Relaxed structures from a DFT study of Si on Sb's site at the Sb core of the 30° Shockley partial in GaSb (F-43m)

They can include metastable forms and reference structures, such as a clean host or a free molecule. Learned potentials proposed many of the starting structures, and made any amorphous part.

The defect in the dipole's cell (Ga288Sb287Si), relaxed in r2SCAN:
576
Lattice="23.1983 -21.2788 1.0439 21.9976 21.2788 -0.9209 0 0 17.3492" pbc="T T T"
Sb 13.517 10.179 -0.389
Ga 16.041 11.052 -0.251
Ga 31.075 11.073 -0.315
Sb 18.599 6.633 -0.2
Sb 26.127 6.625 -0.166
Ga 21.109 7.509 -0.166
Ga 28.623 7.507 -0.224
Sb 21.084 10.166 -0.18
Sb 28.592 10.159 -0.23
Ga 23.59 11.047 -0.175
Sb 16.071 13.718 -0.221
Ga 26.095 14.592 -0.171
Sb 23.704 3.084 -0.078
Ga 18.657 3.977 -0.127
Ga 26.198 3.971 -0.106
Sb 23.595 13.704 -0.138
Ga 18.593 14.595 -0.149
Sb 26.127 17.246 -0.089
Sb 18.662 17.255 -0.058
Ga 21.185 18.153 -0.033
Sb 13.987 -0.486 0.123
Ga 16.428 0.437 0.052
Ga 23.822 0.43 0.053
Ga 14.024 -3.139 0.312
Ga 29.065 -3.097 0.266
Sb 31.693 -7.504 0.435
Sb 34.228 -3.878 0.434
Ga 11.607 -6.805 0.491
Ga 34.211 -6.565 0.535
Sb 11.612 -4.198 0.476
Sb 9.081 -7.576 0.636
Ga 6.613 -3.118 0.757
Ga 36.774 -3.038 0.928
Sb 6.679 -0.445 0.878
Ga 4.244 0.475 1.026
Sb 44.604 -0.458 1.178
Ga 42.127 0.446 1.247
Sb 4.58 3.117 1.302
Sb 36.937 -0.392 1.41
Ga 7.145 3.968 1.363
Sb 7.188 6.635 1.477
Ga 37.319 4.057 1.622
Sb 37.356 6.696 1.66
Ga 9.72 7.496 1.691
Sb 10.361 -0.67 1.825
Sb 12.355 3.032 1.823
Sb 34.833 3.219 1.827
Ga 32.362 7.568 1.799
Sb 32.341 10.207 1.824
Ga 12.256 11.095 1.753
Ga 14.854 3.968 1.946
Sb 14.808 6.631 1.861
Sb 29.887 6.637 1.935
Sb 17.31 10.175 1.932
Ga 27.341 11.043 1.947
Ga 29.947 3.981 2.005
Sb 22.37 6.624 2.013
Ga 17.324 7.513 1.954
Ga 24.872 7.505 2.003
Sb 24.842 10.16 1.99
Ga 19.825 11.052 1.986
Sb 19.842 13.712 2.024
Sb 27.337 13.695 1.978
Ga 22.352 14.597 2.041
Sb 32.52 -0.436 2.132
Sb 19.934 3.089 2.065
Sb 27.461 3.089 2.066
Ga 22.436 3.969 2.077
Sb 22.407 17.255 2.131
Ga 24.915 18.152 2.103
Sb 25.128 -0.454 2.212
Ga 12.71 0.412 2.243
Ga 20.08 0.438 2.241
Ga 27.62 0.434 2.169
Ga 22.772 -17.268 2.347
Sb 17.592 -0.451 2.283
Sb 20.268 -18.167 2.383
Sb 22.839 -14.612 2.432
Ga 25.351 -13.728 2.442
Ga 22.831 -6.642 2.442
Sb 22.768 -3.986 2.371
Ga 17.746 -3.103 2.398
Ga 25.271 -3.108 2.376
Ga 17.851 -13.707 2.496
Sb 17.854 -11.057 2.523
Sb 25.373 -11.068 2.475
Ga 20.353 -10.176 2.476
Ga 27.889 -10.19 2.521
Sb 20.329 -7.522 2.458
Sb 27.879 -7.529 2.495
Ga 15.312 -6.658 2.538
Sb 15.268 -4.007 2.483
Sb 30.353 -3.98 2.478
Ga 32.863 -3.054 2.531
Ga 30.394 -6.641 2.577
Ga 10.346 -3.223 2.582
Sb 32.943 -11.1 2.686
Ga 12.848 -10.208 2.66
Sb 12.829 -7.567 2.686
Sb 35.477 -7.503 2.739
Ga 34.811 0.706 2.664
Ga 7.831 -6.697 2.82
Sb 7.852 -4.056 2.872
Ga 8.148 0.426 2.941
Ga 38.01 -6.655 2.98
Sb 38.067 -3.993 3.071
Ga 40.615 -3.127 3.163
Sb 3.071 -0.458 3.203
Ga 0.596 0.452 3.28
Sb 40.892 -0.472 3.4
Ga 38.424 0.395 3.508
Sb 8.441 3.046 3.525
Sb 38.541 3.087 3.736
Ga 36.112 7.564 3.848
Ga 11.002 3.875 3.916
Sb 10.996 6.569 3.892
Sb 13.517 10.178 3.95
Ga 33.628 4.172 3.987
Sb 33.59 6.779 3.98
Ga 13.514 7.497 4.003
Ga 31.094 11.061 4.018
Sb 18.594 6.628 4.139
Ga 28.633 7.52 4.11
Sb 28.598 10.171 4.105
Ga 16.038 11.059 4.088
Sb 16.06 13.727 4.121
Sb 16.144 3.087 4.159
Sb 31.209 3.092 4.158
Ga 18.657 3.97 4.215
Ga 26.2 3.97 4.229
Sb 26.139 6.626 4.168
Ga 21.105 7.507 4.173
Sb 21.085 10.166 4.156
Ga 23.592 11.05 4.162
Sb 23.606 13.709 4.197
Ga 18.584 14.596 4.196
Ga 26.111 14.598 4.164
Sb 26.165 17.257 4.242
Ga 31.277 0.41 4.311
Sb 23.708 3.087 4.256
Sb 18.642 17.256 4.294
Ga 21.162 18.152 4.312
Sb 21.385 -0.45 4.396
Sb 28.805 -0.455 4.393
Ga 16.275 0.44 4.424
Ga 23.872 0.434 4.373
Sb 24.008 -18.162 4.509
Ga 26.532 -17.266 4.52
Ga 21.506 -3.104 4.531
Sb 13.774 -0.477 4.535
Ga 19.025 -17.271 4.569
Sb 19.087 -14.613 4.647
Sb 26.602 -14.608 4.614
Ga 21.588 -13.725 4.609
Sb 21.602 -11.066 4.642
Ga 24.109 -10.185 4.64
Sb 24.089 -7.527 4.621
Ga 26.601 -6.652 4.648
Ga 19.075 -6.644 4.629
Sb 19.015 -3.991 4.563
Sb 26.542 -3.995 4.569
Ga 14.004 -3.124 4.646
Ga 29.05 -3.101 4.61
Ga 29.129 -13.733 4.677
Sb 29.161 -11.066 4.703
Ga 16.606 -10.18 4.703
Sb 16.582 -7.532 4.692
Sb 14.118 -11.081 4.794
Ga 31.685 -10.181 4.827
Sb 31.699 -7.503 4.771
Ga 11.544 -6.633 4.84
Sb 11.51 -3.963 4.842
Sb 34.247 -3.88 4.768
Ga 34.22 -6.567 4.869
Sb 9.072 -7.57 4.972
Ga 6.68 -3.138 5.09
Ga 36.818 -3.081 5.244
Sb 6.942 -0.473 5.181
Ga 34.899 0.7 5.178
Ga 4.44 0.447 5.324
Sb 44.52 -0.458 5.547
Ga 42.04 0.448 5.634
Sb 4.604 3.107 5.629
Sb 37.185 -0.463 5.693
Ga 7.15 3.971 5.685
Sb 7.197 6.638 5.803
Ga 37.345 4.064 5.919
Sb 37.365 6.702 5.995
Ga 9.728 7.495 6.022
Sb 34.876 3.199 6.077
Ga 12.256 11.097 6.09
Sb 12.319 3.023 6.189
Sb 14.796 6.616 6.205
Ga 32.354 7.578 6.183
Sb 32.339 10.214 6.184
Ga 14.843 3.947 6.294
Ga 29.937 3.986 6.305
Sb 22.373 6.625 6.348
Sb 29.879 6.641 6.275
Ga 17.316 7.504 6.292
Ga 24.875 7.503 6.336
Sb 17.307 10.167 6.266
Sb 24.84 10.157 6.326
Ga 19.824 11.045 6.322
Ga 27.339 11.035 6.286
Sb 27.328 13.686 6.324
Sb 32.746 -0.379 6.413
Sb 19.942 3.091 6.402
Sb 27.454 3.088 6.406
Ga 22.442 3.97 6.414
Sb 19.846 13.706 6.357
Ga 22.356 14.595 6.373
Ga 24.926 18.157 6.428
Ga 20.113 0.439 6.539
Sb 22.417 17.254 6.457
Sb 17.632 -0.454 6.559
Sb 25.09 -0.458 6.579
Ga 27.569 0.434 6.552
Sb 20.253 -18.165 6.726
Ga 22.762 -17.267 6.688
Sb 22.764 -3.988 6.716
Ga 17.751 -3.107 6.721
Ga 25.266 -3.11 6.718
Sb 22.833 -14.61 6.772
Ga 17.858 -13.704 6.829
Ga 25.345 -13.72 6.781
Sb 25.374 -11.061 6.812
Ga 20.354 -10.175 6.817
Sb 20.326 -7.521 6.803
Sb 27.889 -7.519 6.831
Ga 22.827 -6.643 6.785
Sb 15.27 -4.009 6.803
Sb 30.377 -3.958 6.809
Ga 12.57 0.416 6.765
Sb 17.856 -11.054 6.865
Ga 27.892 -10.182 6.86
Ga 15.318 -6.661 6.862
Ga 30.408 -6.624 6.91
Ga 32.892 -3.016 6.852
Sb 32.945 -11.102 7.022
Ga 12.849 -10.215 6.961
Sb 12.834 -7.575 6.953
Sb 35.473 -7.501 7.081
Ga 10.311 -3.257 7.135
Ga 7.822 -6.72 7.167
Ga 38.002 -6.651 7.332
Sb 7.82 -4.081 7.254
Sb 38.047 -3.986 7.439
Ga 40.59 -3.115 7.515
Sb 3.119 -0.451 7.47
Ga 7.941 0.474 7.484
Ga 0.642 0.454 7.559
Sb 10.292 -0.667 7.753
Sb 40.773 -0.451 7.797
Ga 38.284 0.483 7.946
Sb 8.397 3.086 7.886
Sb 38.514 3.143 8.086
Sb 10.985 6.577 8.236
Ga 36.109 7.573 8.184
Ga 10.981 3.888 8.279
Ga 33.643 4.011 8.299
Sb 33.626 6.668 8.306
Ga 13.507 7.498 8.344
Sb 13.516 10.178 8.286
Sb 28.592 10.158 8.445
Ga 16.041 11.051 8.424
Ga 31.075 11.071 8.36
Sb 16.163 3.085 8.499
Sb 31.176 3.121 8.484
Ga 18.665 3.98 8.55
Sb 18.601 6.636 8.476
Sb 26.127 6.624 8.509
Ga 21.111 7.51 8.51
Ga 28.623 7.506 8.452
Sb 21.085 10.167 8.495
Ga 23.591 11.047 8.5
Sb 16.071 13.717 8.454
Sb 23.594 13.705 8.537
Ga 18.594 14.595 8.527
Ga 26.095 14.59 8.506
Ga 31.404 0.478 8.555
Sb 23.704 3.084 8.597
Ga 26.198 3.97 8.569
Sb 26.125 17.246 8.586
Sb 18.663 17.255 8.617
Ga 21.186 18.153 8.643
Sb 28.91 -0.446 8.689
Ga 16.454 0.445 8.739
Ga 23.819 0.429 8.729
Sb 24.018 -18.162 8.838
Ga 26.541 -17.268 8.848
Sb 14.01 -0.48 8.837
Sb 21.327 -0.45 8.752
Ga 19.022 -17.268 8.915
Sb 26.607 -14.61 8.943
Ga 21.586 -13.724 8.95
Sb 18.996 -3.985 8.906
Sb 26.554 -3.987 8.903
Ga 21.491 -3.103 8.87
Ga 29.065 -3.097 8.94
Sb 19.083 -14.61 8.988
Ga 29.135 -13.741 9.011
Sb 21.607 -11.066 8.98
Sb 29.162 -11.072 9.039
Ga 16.593 -10.181 9.042
Ga 24.113 -10.183 8.979
Sb 16.562 -7.529 9.035
Sb 24.098 -7.525 8.958
Ga 19.058 -6.641 8.969
Ga 26.61 -6.646 8.984
Ga 14.035 -3.143 8.984
Sb 14.093 -11.055 9.136
Sb 31.693 -7.505 9.109
Sb 34.228 -3.878 9.109
Ga 31.685 -10.184 9.163
Ga 11.612 -6.821 9.176
Ga 34.211 -6.565 9.21
Sb 11.625 -4.209 9.186
Sb 9.079 -7.578 9.313
Ga 6.616 -3.13 9.444
Ga 36.774 -3.038 9.603
Sb 6.658 -0.453 9.6
Ga 4.222 0.476 9.717
Sb 44.609 -0.458 9.855
Ga 42.131 0.445 9.923
Sb 4.574 3.118 9.979
Sb 36.938 -0.392 10.083
Ga 7.132 3.982 10.054
Sb 7.184 6.645 10.155
Ga 37.319 4.057 10.296
Sb 37.356 6.696 10.334
Ga 9.721 7.494 10.371
Ga 12.256 11.094 10.429
Sb 12.353 3.036 10.516
Sb 34.834 3.219 10.501
Sb 14.807 6.631 10.538
Ga 32.362 7.57 10.474
Sb 32.341 10.208 10.501
Ga 14.857 3.969 10.627
Sb 29.887 6.638 10.611
Ga 17.323 7.513 10.63
Sb 17.309 10.174 10.607
Ga 27.34 11.04 10.623
Sb 10.366 -0.678 10.679
Sb 19.934 3.09 10.743
Sb 27.462 3.089 10.741
Ga 29.947 3.981 10.68
Sb 22.37 6.624 10.688
Ga 24.871 7.504 10.679
Sb 24.841 10.159 10.666
Ga 19.825 11.052 10.661
Sb 19.842 13.712 10.7
Sb 27.334 13.691 10.656
Ga 22.353 14.597 10.717
Sb 32.52 -0.436 10.806
Ga 27.621 0.434 10.843
Ga 22.436 3.969 10.753
Sb 22.409 17.255 10.807
Ga 24.918 18.152 10.785
Sb 25.128 -0.455 10.886
Ga 20.077 0.439 10.924
Ga 22.774 -17.269 11.023
Sb 22.768 -3.987 11.047
Sb 17.586 -0.447 10.98
Ga 12.735 0.427 10.966
Sb 20.269 -18.167 11.058
Sb 22.84 -14.612 11.107
Ga 25.352 -13.729 11.118
Ga 20.353 -10.176 11.15
Sb 20.329 -7.522 11.133
Ga 22.831 -6.642 11.116
Ga 17.744 -3.101 11.075
Ga 25.271 -3.108 11.05
Ga 17.851 -13.707 11.171
Sb 17.854 -11.057 11.198
Sb 25.373 -11.069 11.15
Ga 27.89 -10.192 11.198
Sb 27.88 -7.531 11.17
Ga 15.309 -6.653 11.215
Sb 15.262 -3.999 11.169
Sb 30.353 -3.98 11.153
Ga 32.863 -3.054 11.205
Ga 12.847 -10.205 11.34
Ga 30.394 -6.641 11.251
Ga 10.351 -3.264 11.307
Ga 34.811 0.706 11.337
Sb 32.943 -11.102 11.361
Sb 12.827 -7.562 11.379
Sb 35.477 -7.503 11.414
Ga 7.829 -6.707 11.5
Sb 7.848 -4.067 11.561
Ga 38.01 -6.656 11.655
Sb 38.066 -3.993 11.745
Ga 8.11 0.438 11.674
Ga 40.615 -3.128 11.837
Sb 3.07 -0.459 11.899
Ga 0.595 0.452 11.962
Sb 40.892 -0.472 12.074
Ga 38.424 0.395 12.182
Sb 8.437 3.058 12.207
Sb 38.542 3.087 12.409
Ga 36.113 7.562 12.522
Ga 11.005 3.87 12.623
Sb 10.994 6.565 12.571
Sb 13.516 10.176 12.626
Ga 33.628 4.172 12.661
Sb 33.591 6.779 12.655
Ga 13.51 7.494 12.682
Ga 31.094 11.065 12.695
Sb 16.138 3.085 12.841
Sb 31.209 3.092 12.833
Sb 18.592 6.626 12.816
Sb 26.139 6.627 12.844
Ga 21.103 7.506 12.849
Ga 28.634 7.521 12.785
Sb 21.085 10.165 12.832
Sb 28.599 10.173 12.782
Ga 23.592 11.05 12.838
Ga 16.036 11.058 12.764
Sb 16.059 13.726 12.796
Ga 26.112 14.599 12.843
Sb 23.709 3.087 12.931
Ga 18.652 3.968 12.891
Ga 26.201 3.97 12.904
Sb 23.607 13.709 12.873
Ga 18.583 14.595 12.871
Sb 26.171 17.257 12.92
Ga 23.874 0.435 13.048
Ga 31.277 0.41 12.985
Sb 18.641 17.255 12.968
Ga 21.161 18.151 12.987
Sb 21.388 -0.451 13.072
Sb 28.806 -0.455 13.067
Ga 16.245 0.437 13.121
Sb 24.008 -18.162 13.187
Ga 19.025 -17.272 13.244
Ga 26.533 -17.267 13.204
Sb 19.013 -3.991 13.239
Sb 26.543 -3.996 13.243
Ga 21.505 -3.104 13.206
Sb 19.088 -14.614 13.321
Sb 26.603 -14.609 13.292
Ga 21.588 -13.725 13.284
Sb 21.602 -11.066 13.316
Ga 24.109 -10.185 13.314
Sb 24.09 -7.528 13.295
Ga 26.601 -6.653 13.323
Ga 19.074 -6.644 13.303
Ga 13.984 -3.108 13.324
Ga 29.05 -3.101 13.284
Sb 13.733 -0.46 13.284
Ga 29.13 -13.736 13.363
Sb 29.161 -11.068 13.381
Ga 16.606 -10.178 13.377
Sb 16.58 -7.529 13.367
Sb 31.699 -7.503 13.445
Sb 34.247 -3.88 13.442
Sb 14.119 -11.083 13.47
Ga 31.685 -10.181 13.502
Ga 11.54 -6.612 13.533
Ga 34.22 -6.567 13.544
Sb 11.495 -3.943 13.586
Sb 9.074 -7.566 13.653
Ga 6.686 -3.136 13.784
Ga 36.817 -3.081 13.919
Sb 6.959 -0.478 13.911
Ga 34.899 0.7 13.851
Ga 4.457 0.444 14.017
Sb 44.514 -0.459 14.224
Ga 42.036 0.448 14.309
Sb 4.61 3.105 14.309
Sb 37.185 -0.463 14.367
Ga 7.161 3.955 14.388
Sb 7.2 6.627 14.485
Ga 37.346 4.062 14.593
Sb 37.366 6.7 14.669
Ga 9.728 7.496 14.7
Sb 34.876 3.199 14.751
Ga 12.256 11.097 14.765
Sb 12.3 2.966 14.874
Sb 14.787 6.601 14.88
Sb 29.88 6.641 14.949
Ga 32.354 7.579 14.858
Sb 17.303 10.161 14.941
Sb 32.339 10.214 14.859
Ga 14.811 3.926 14.97
Ga 29.938 3.986 14.979
Sb 22.374 6.626 15.022
Ga 17.306 7.496 14.967
Ga 24.876 7.507 15.01
Sb 24.844 10.162 15.001
Ga 19.82 11.042 14.997
Ga 27.343 11.046 14.962
Sb 19.844 13.703 15.031
Sb 27.34 13.697 15
Ga 22.355 14.593 15.048
Sb 32.747 -0.379 15.087
Sb 19.941 3.091 15.077
Sb 27.455 3.089 15.081
Ga 22.441 3.971 15.088
Sb 22.416 17.252 15.131
Ga 24.925 18.155 15.103
Sb 17.633 -0.456 15.234
Ga 20.112 0.439 15.213
Ga 27.572 0.434 15.226
Sb 25.092 -0.458 15.253
Sb 20.252 -18.165 15.401
Ga 22.762 -17.266 15.365
Sb 22.833 -14.609 15.447
Sb 22.764 -3.989 15.39
Ga 17.744 -3.109 15.395
Ga 25.266 -3.11 15.391
Ga 17.858 -13.704 15.503
Ga 25.345 -13.72 15.458
Sb 17.856 -11.054 15.538
Sb 25.374 -11.061 15.487
Ga 20.354 -10.175 15.491
Ga 27.892 -10.182 15.537
Sb 20.326 -7.522 15.477
Sb 27.889 -7.519 15.506
Ga 15.317 -6.655 15.536
Ga 22.828 -6.644 15.458
Sb 15.263 -4.004 15.477
Sb 30.377 -3.958 15.484
Ga 32.892 -3.016 15.527
Ga 12.333 0.324 15.502
Ga 12.85 -10.216 15.636
Sb 12.836 -7.578 15.629
Ga 30.408 -6.624 15.584
Sb 32.944 -11.101 15.696
Sb 35.472 -7.501 15.756
Ga 7.833 -6.69 15.844
Sb 7.862 -4.054 15.938
Ga 10.308 -3.039 15.856
Ga 38.002 -6.651 16.006
Sb 38.046 -3.986 16.113
Sb 3.113 -0.453 16.145
Ga 40.59 -3.115 16.189
Ga 8.17 0.369 16.173
Ga 0.639 0.455 16.233
Si 10.297 -0.687 16.455
Sb 40.77 -0.451 16.472
Ga 38.282 0.483 16.621
Sb 8.416 3.033 16.566
Sb 38.513 3.143 16.761
Ga 10.97 3.895 16.938
Sb 10.988 6.58 16.911
Ga 36.11 7.57 16.857
Ga 33.643 4.01 16.973
Sb 33.626 6.667 16.98
Ga 13.507 7.501 17.016
Ga 31.405 0.477 17.23
Sb 16.157 3.079 17.168
Sb 31.176 3.121 17.159
Sb 21.331 -0.451 17.423
Sb 28.911 -0.446 17.364
Sb 24.018 -18.162 17.513
Ga 26.542 -17.269 17.524
Ga 21.491 -3.104 17.544
Ga 19.021 -17.268 17.59
Sb 26.608 -14.61 17.618
Ga 21.585 -13.724 17.624
Sb 24.098 -7.524 17.632
Ga 19.059 -6.642 17.643
Sb 18.997 -3.987 17.577
Sb 26.554 -3.986 17.578
Sb 19.083 -14.609 17.662
Ga 29.137 -13.743 17.687
Sb 21.606 -11.066 17.654
Sb 29.162 -11.073 17.714
Ga 16.594 -10.181 17.715
Ga 24.113 -10.182 17.653
Sb 16.564 -7.53 17.706
Ga 26.609 -6.645 17.658
Sb 14.095 -11.06 17.808
Ga 31.684 -10.183 17.837
